Simulation summary

PBEsol on r2SCAN geometries gives a La_W center in trigonal ditungsten carbide in #162 (chemical potentials bounded by the elemental phases or spontaneous vacancy formation, competing compounds not considered) (remark: not checked against measurements) a heat of solution of bulk lanthanum at the W-rich limit of 3.15 eV and a heat of solution of bulk lanthanum at the C-rich limit of 3.05 eV.
PBEsol on r2SCAN geometries predicts that Sn dissolved interstitially in a-SiCN:H with 21% H (charge state +1, E_F at midgap, averaged over the lowest-energy site of each cell) (remark: not checked against measurements; the glass is a bond-switching model; the guest binds to a flaw of the glass in some cells; the glass settled further in some cells; charge or spin leaves the guest in some cells) has a dissolution energy relative to bulk Sn of 2.69 eV and a solution energy relative to a free tin atom of -0.88 eV.
PBEsol on r2SCAN geometries gives a Ru_Ti center in orthorhombic titanium monosilicide in #62 (chemical potentials bounded by the elemental phases or spontaneous vacancy formation, competing compounds not considered) (remark: not checked against measurements) a heat of solution of bulk ruthenium at the Ti-rich limit of 1.53 eV and a heat of solution of bulk ruthenium at the Si-rich limit of -0.18 eV.
optB86b-vdW on r2SCAN geometries gives V on Ti's site in Ti5Si3 in P63/mcm (the lowest of the inequivalent sites) (remark: not checked against measurements) a solution energy of V relative to bulk V and bulk Ti of 0.11 eV.
PBEsol on r2SCAN geometries gives a Zn_N center in hexagonal Ti₂AlN in #194 (remark: not checked against measurements) a dissolution energy of Zn with bulk Zn and N₂ as reference states of 7.66 eV.
RPBE on r2SCAN geometries predicts that an Hf atom inserted into amorphous Ti₄₇N₃₃O₂₀ (relaxation started from the biggest holes in the network, averaged over sites) (remark: not checked against measurements; a learned potential made the glass) has a dissolution energy relative to bulk Hf of -0.24 eV.
r²SCAN predicts that a Tiᵢ center in tetragonal iridium oxide in #136 (remark: not checked against measurements) has a dissolution energy of Ti, referenced to bulk Ti of -2.17 eV.
RPBE gives an Arᵢ center in cubic cobalt in #225 (ferromagnetic, most stable site, Ar coordinated by 4 Co, Ar referenced to Ar gas) (remark: not checked against measurements; the small cell strains the interstitial, raising its energy) a heat of solution without zero-point correction of 10.76 eV and a solution energy E_sol including zero-point energy of 10.82 eV.
r2SCAN on r2SCAN+rVV10 geometries gives one N2 molecule in Sc₂O₃ with an amorphous structure (lowest-energy solute site in one amorphous cell, centred 2.19 Å from the nearest atom of the solute-free host, minimum solute–host separation r(N–O) = 2.36 Å) (remark: not checked against measurements; a learned potential made the glass; bonds of the glass change; for the intact gas, which may also react with the glass) an incorporation energy E_inc (free-gas reference, negative means bound) of 1.37 eV.
PBEsol on r2SCAN geometries predicts that a Si_C center in cubic hafnium carbide in #225 (chemical potentials bounded by the elemental phases or spontaneous vacancy formation, competing compounds not considered) (remark: not checked against measurements) has a heat of solution of bulk silicon at the Hf-rich limit of 1.76 eV and a heat of solution of bulk silicon at the C-rich limit of 2.98 eV.
PBEsol on r2SCAN geometries predicts that an Ta atom inserted into amorphous NbN (relaxation started from the biggest holes in the network, averaged over sites) (remark: not checked against measurements; a learned potential made the glass; the glass settled further at some sites) has a dissolution energy relative to bulk Ta of -0.30 eV.
r²SCAN gives a Fe_Ru center in cubic RuTi in #221 (chemical potentials bounded by the elemental phases or spontaneous vacancy formation, competing compounds not considered) (remark: not checked against measurements) a heat of solution of bulk iron at the Ru-rich limit of 1.36 eV and a heat of solution of bulk iron at the Ti-rich limit of -0.34 eV.
RPBE on r2SCAN geometries predicts that an Ir_C center in hexagonal titanium silicon carbide in #194 (remark: not checked against measurements) has a solution energy of Ir relative to bulk Ir and diamond of 4.94 eV.
PBEsol on r2SCAN geometries gives a Ru_Ta center in hexagonal tantalum nitride in #189 (lowest-energy inequivalent site, rich limits bounded by the elemental phases or spontaneous vacancy formation, competing compounds not considered) (remark: not checked against measurements; may not be converged with the cell's size) a heat of solution of bulk ruthenium at the Ta-rich limit of 3.28 eV and a heat of solution of bulk ruthenium at the N-rich limit of 0.60 eV.
PBEsol on r2SCAN geometries gives an Rh atom inserted into amorphous Sc₂O₃ (charge state +3, E_F at midgap, averaged over the lowest-energy site of each cell) (remark: not checked against measurements; a learned potential made the glass) a dissolution energy relative to bulk Rh of 2.84 eV and a solution energy relative to a free rhodium atom of -3.83 eV.
RPBE on r2SCAN geometries gives an extra B atom in amorphous Mo2C (relaxed from the largest voids, mean over sites) (remark: not checked against measurements; a learned potential made the glass) a dissolution energy relative to bulk B of -0.11 eV.
r2SCAN+rVV10 gives one Cl2 molecule in TiSi₂O₆ with an amorphous structure (lowest-energy solute site in one amorphous cell, centred 3.06 Å from the nearest atom of the solute-free host, minimum solute–host separation r(Cl–O) = 2.50 Å) (remark: not checked against measurements; a learned potential made the glass; for the intact gas, which may also react with the glass) an incorporation energy E_inc (free-gas reference, negative means bound) of -0.45 eV and a zero-point energy (ZPE) contribution to the energy of solution of 0.03 eV.
RPBE on r2SCAN geometries predicts that a Ge_Al center in trigonal Ni₂Al₃ in #164 (lowest-energy inequivalent site, rich limits bounded by the elemental phases or spontaneous vacancy formation, competing compounds not considered) (remark: not checked against measurements) has a heat of solution of bulk germanium at the Ni-rich limit of -0.53 eV and a heat of solution of bulk germanium at the Al-rich limit of 0.47 eV.
optB86b-vdW on r2SCAN geometries predicts that a Rhᵢ center in hexagonal niobium nitride in #187 (remark: not checked against measurements) has a dissolution energy of Rh, referenced to bulk Rh of 9.94 eV.
PBEsol on r2SCAN geometries gives an extra Sn atom in hydrogenated amorphous silicon, with 10% H (charge +2, Fermi level at mid-gap, mean over cells' lowest sites) (remark: not checked against measurements; a learned potential made the glass; the glass settled further in some cells) a dissolution energy relative to bulk Sn of 0.82 eV and a solution energy relative to a free tin atom of -2.75 eV.
RPBE on rescaled r2SCAN geometries gives the bound Cl–vacancy pair, with the vacancy on the N site, in trigonal diniobium nitride in #162 (most favorable of the nonequivalent N sites, Cl in 6-fold Nb coordination, counting the cost of creating the vacancy, chemical potentials of Cl from gaseous Cl₂ and of N from its elemental phase) (remark: not checked against measurements) a heat of solution without zero-point correction of 4.94 eV and a solution energy including r2SCAN zero-point energy of 4.99 eV.
r²SCAN gives a Nᵢ center in cubic titanium carbide in #225 (most stable, N-for-C kick-out, N surrounded by 6 Ti, host C relaxed off lattice sites, reservoir N₂(g)) (remark: not checked against measurements; the lowest interstitial has a host atom off its site, which may take a high barrier to reach; in the undisturbed crystal it would dissolve less, bind to vacancies much more strongly and perhaps move faster) a heat of solution without zero-point correction of 1.13 eV and a solution energy E_sol including zero-point energy of 1.15 eV.
DD-PBE0 on r2SCAN geometries gives Ca dissolved interstitially in a-SiCN:H with 21% H (charge state 0, ground-state site in each structural model, averaged over models) (remark: not checked against measurements; the glass is a bond-switching model; the guest binds to a flaw of the glass in some cells; the glass settled further in some cells) a solution energy relative to a free calcium atom of -5.06 eV.
r²SCAN gives a Ca_Hf center in hexagonal hafnium diboride in #191 (remark: not checked against measurements; may not be converged with the cell's size) a solution energy of Ca relative to bulk Ca and bulk Hf of 2.50 eV.